Calculated properties

HfZrO4 (Pc), -1.6% biaxial strain in the (001) plane | DFT (r2SCAN) | longest O bond length in the first coordination shell: 2.234 Å | out-of-plane strain ε⊥ for the (001) orientation: 1.085 %
NbW2C3 (No. 156), ordered, space group P3m1, 17% unlike pairs | DFT (PBEsol) | average volume per atom: 12.8 Å^3/atom
NaAgBr2 (No. 123) | DFT (PBEsol) | hole eff. mass (directional harmonic avg.): 0.568 mₑ | shear modulus (VRH average): 12.16 GPa | modulus of elasticity (Hill average): 32.77 GPa | elastic stiffness c11: 51.10 GPa | elastic stiffness c12: 33.45 GPa
Ge2InSbTe5 (No. 164), ordered, space group P-3m1, 0% unlike pairs | rev-vdW-DF2 | average volume per atom: 29.8 Å^3/atom
Pt3SeS5, nanosheet, under an in-plane biaxial strain of +2.25% | DFT (PBEsol) | computed electronic band gap: 1.52 eV
TiSn3O8 (No. 3) | DFT (PBEsol) | theoretical density: 6.390 g/cm3 | mean NN distance: 1.987 Å | a: 4.705 Å | cell parameter along the b axis: 5.706 Å | unit-cell edge length c: 5.149 Å | lattice parameter β (conventional cell): 90.33 deg
CsInO2 (P63/mmc), at 16 GPa | WC | CBM effective mass: 0.32 mₑ
Si3C2Ge (No. 25) | DFT (PBEsol) | density of electronic states g(E) within roughly 0.4 eV on either side of the Fermi level: 0.140 states/eV per atom
NiFe (Fmmm) | DFT (PBE) | magnetic moment per atom: 1.60 μB/atom [experiment: Fe0.5Ni0.5 (alloy, Fm-3m): saturation moment per atom = 1.56 μB (single crystal, 300 K, disordered, volume magnetization)]
cubic perovskite LaCuO3, relaxed from Pm-3m | SevenNet-l3i5 (machine-learned potential) | energy per atom referenced to the R-3c structure: 29.30 meV per atom
CrTiHfN3 (No. 156) | DFT (PBEsol) | density of electronic states g(E) within roughly 0.4 eV on either side of the Fermi level: 0.325 states/eV per atom | highest spin moment of any atom: 1.891 μ_B
Heusler MnFe2Si, ε_[111] = +2.4%, uniaxial | DFT (PBEsol) | magnetic moment per atom: 0.75 μB/atom [experiment: unstrained MnFe2Si (L21, Fm-3m): saturation moment per atom = 0.44 μB (spontaneous magnetisation at 4.2 or 5 K)]